Task: estimate the HSE06 result for HfCaGeO₅ (C2/c).
Answer: mean separation ⟨d⟩ between hafnium and its 6 closest neighbors 2.077 Å

Task: estimate the r2SCAN result for HfMgGeO₅ (Cmc2₁).
Answer: mean separation ⟨d⟩ between hafnium and its 6 closest neighbors 2.079 Å